Calculated properties

gaseous NbHEt4⁻, doublet, anion of: tetraethylhydridoniobium by ωB97X-D3(BJ) => Hirshfeld charge of the niobium atom 0.58 e, charge from Hirshfeld population analysis on the lone H bound to the central Nb -0.16 e, least positive Hirshfeld charge on one ethyl ligand -0.38 e, most positive Hirshfeld charge on one ethyl ligand -0.29 e, net Hirshfeld spin population at the Nb site 0.82, Hirshfeld spin population on the terminal H atom bonded to the central Nb -0.01
gaseous NbCl5(NMe3)⁺, doublet, in loosely held pieces, cation of: pentachloro(trimethylamine)niobium by ωB97X-D3(BJ) => Hirshfeld charge of the niobium atom 0.75 e, least positive Hirshfeld charge at a single Cl center -0.24 e, most positive Hirshfeld charge on a single Cl atom -0.07 e, net Hirshfeld spin population at the Nb site 0.00, integrated spin density on each Cl atom (Hirshfeld partitioning) 0.00